Rb2Li2SnO4 [P-1, #2], gap: G0W0, wavelength: 589, thickness: 500 by r2SCAN with independent particles and G0W0's gap -> difference in optical absorption threshold between polarizations 0.26 eV, absorption coefficient at 589 nm 0.00 per μm, electronic contribution to the relative permittivity at the independent-particle level 2.72, Vd 46.1
NaIn4Br5 [Immm], gap: HSE06, wavelength: 589, thickness: 500 by r2SCAN+rVV10 with independent particles and HSE06's gap -> difference in optical absorption threshold between polarizations 0.46 eV, absorption coefficient at 589 nm 5.10 per μm, photovoltaic efficiency limit for an absorber thickness of 500 nm 13.8 %, electronic contribution to the relative permittivity at the independent-particle level 6.65
LuAlSe3 [Pnma, #62], gap: HSE06, wavelength: 589, thickness: 500 by r2SCAN+rVV10 with independent particles and HSE06's gap -> difference in optical absorption threshold between polarizations 0.46 eV, absorption coefficient at 589 nm 0.00 per μm, photovoltaic efficiency limit for an absorber thickness of 500 nm 2.2 %, electronic contribution to the relative permittivity at the independent-particle level 5.54, Vd 13.6
ordered ZrBr1.5Cl0.5 [Pm, #6], gap: HSE06, wavelength: 589, thickness: 500 by r2SCAN+rVV10 with independent particles and HSE06's gap -> difference in optical absorption threshold between polarizations 0.99 eV, absorption coefficient at 589 nm 17.21 per μm, photovoltaic efficiency limit for an absorber thickness of 500 nm 12.8 %, electronic contribution to the relative permittivity at the independent-particle level 9.54